Calculated properties

ωB97X-D3(BJ) predicts that gaseous SbHCl (name: chlorohydridoantimony) has a Sb-H distance of 1.707 Å, a Sb-Cl distance of 2.336 Å and a Cl-Sb-H angle of 93 degrees.
r2SCAN gives cubic Ir (iridium) in #225 ((111)[112̄] shear test under a steady hydrostatic tensile preload of 2 GPa, otherwise free to deform, stress and strain zeroed after preloading) (remark: past the first instability in r2SCAN) a lowest phonon frequency (over a small supercell's wavevectors without the translations, negative if imaginary, at 12.2% shear strain) of -1.39 THz.